| crystal | space group | case | method | remark | result | expt. |
|---|---|---|---|---|---|---|
| Mn2Pt5Al | P4/mmm | - | DFT (r2SCAN) | - | magnetic moment 0.0 μB per atom | - |
| tetragonal Ag2P2Si | I-42d | - | hybrid DFT (HSE06) | - | theoretical band gap 0.6 eV | - |
| tetragonal ordered Hf0.75Ti0.25C (001) | P4/mmm | - | DFT (r2SCAN) | on the second side of (001), with the saddle 0.36 eV below the gas | barrier to splitting gaseous H2O in r2SCAN 0.00 eV | - |
| orthorhombic RhTa | Pmma | - | DFT (r2SCAN) | - | bulk modulus 254 GPa | - |
| tetragonal BiO4Sb | I4_1/a | - | G₀W₀@r2SCAN (with r2SCAN's spin-orbit coupling added) | - | theoretical least direct gap by G0W0 with spin-orbit coupling 3.88 eV; theoretical excess of the least direct gap over the band gap by G0W0 with spin-orbit coupling 0.04 eV | - |
| monoclinic O8SnZr3 | P2 | - | DD-RSH-CAM with spin-orbit coupling | - | theoretical excess of the least direct gap over the band gap by DD-RSH-CAM 0.13 eV | - |
| SmCo4Sn6 | I-42m | (100) surface | r2SCAN+rVV10 | - | surface energy 1.2 J/m² | - |
| rhombohedral O8Sb6Se | R-3 | - | hybrid DFT (HSE06) | - | magnetic moment 0.0 μB per atom | - |
| Ag2TeO3 | P21/c | (010) surface | DFT (r2SCAN) | - | surface energy 0.4 J/m² | - |
| tetragonal Ag2MgPd5 (001) | I4/mmm | - | DFT (r2SCAN) | - | surface energy 1.4 J/m² | - |
| anti-bixbyite Cd3N2 | - | ISPIN = 1 | DFT (r2SCAN) | - | theoretical band gap 0.0 eV | - |
| hexagonal F3TlZn | P6_3/mmc | - | DFT (r2SCAN) | - | density 7.48 g/cm³; energy above competing phases -5 meV/atom; cohesive energy 3.58 eV/atom | - |
| orthorhombic Mg2O3Sr | Immm | cobalt interstitial defect | r2SCAN, against HSE06's band edges | - | defect's donor level, below the conduction-band bottom 1.63 eV; defect's deepest level, from the nearer band edge 1.63 eV; defect's acceptor level, above the valence-band top 4.73 eV | - |
| rhombohedral OPSmZn | R-3m | - | DFT (r2SCAN) | 4f levels left out | theoretical band gap 1.5 eV | - |
| tetragonal Cu4Si3Y (102) | P4/mmm | - | DFT (r2SCAN) | - | work function 4.3 eV | - |
| rhombohedral BiLiTe2 | R-3m | - | DFT (r2SCAN) | - | formation energy -0.6 eV per atom | - |
| NbSeS | Pnma | - | r2SCAN+D4 | - | barrier to sliding 1.89 meV/Å²; barrier to sliding, at the harder gap if there are two 1.89 meV/Å² | - |
| tetragonal Fe2NiO4 | P4_122 | - | r2SCAN+rVV10 | - | largest atomic moment 3.79 μB; magnetisation 0.33 T; lead of parallel spins over the best other order -308 meV per magnetic atom | Fe2NiO4 (inverse spinel, Fd-3m): ordered moment 4.86 μB (for Fe, tetrahedral A site, neutron diffraction); Fe2NiO4 (spinel, Fd-3m): saturation magnetisation 0.339 T (298 K) |
| tetragonal Hf3Te2 | I4/mmm | - | r2SCAN+D4 | - | barrier to sliding 5.32 meV/Å²; barrier to sliding, at the harder gap if there are two 5.32 meV/Å² | - |
| tetragonal Al5Mn3 | I4/mmm | - | r2SCAN, from the Fermi surface | - | mean plasma frequency 3.49 eV | - |
| monoclinic B3O6Sb (20-1) | C2 | - | HSE06, as a correction to r2SCAN+rVV10 | - | ionisation energy by HSE06 8.43 eV; electron affinity by HSE06 3.18 eV | - |
| cubic Ba4Te3 (211) | I-43d | - | DFT (r2SCAN) | - | adsorption energy of H by r2SCAN -0.989 eV; adsorption energy of CO by r2SCAN -2.09 eV; adsorption energy of H less that of CO by r2SCAN 1.10 eV | - |
| Hf8Ti2FeSb5 | I422 | - | DFT (r2SCAN) | the magnetic order is undecided | magnetic moment 0.1 μB per atom | - |
| hexagonal O8Ti3Zn2 | P6_3mc | - | r2SCAN for the defects, against the other code's G0W0 band edges | - | p-type doping limit above G0W0's valence-band top 2.47 eV; n-type doping limit below G0W0's conduction-band bottom 0.43 eV | - |